Calculations on the reaction MoH2(EtCp)2* → MoH(EtCp)2* + H* on Mo(110) precovered with 9.1 NH per nm² (1.75 nm² of surface per periodic cell) with harmonic transition-state theory on optB88-vdW//rev-vdW-DF2 (remark: the same calculation in rev-vdW-DF2 missed its lab check on clean surfaces' barriers; the layer has a lower arrangement that the search missed; the barrier may be far too high, as the path may not begin at the reactant's lowest pose; may be too fast, as any rise to the separated fragments isn't counted) yield a log10 of the reactive sticking probability at 300 °C, assuming no blocking by the layer of 0.0. Calculations on the reaction Ru(EtCp)2* → Ru(EtCp)* + (EtCp)* on Ru(10-15) precovered with 11.8 H per nm² (1.69 nm² of surface per periodic cell) with harmonic transition-state theory on rev-vdW-DF2 (remark: this method missed its lab check on clean surfaces' barriers; may be too fast, as any rise to the separated fragments isn't counted) yield a log10 of the reactive sticking probability at 300 °C, assuming no blocking by the layer of 0.0.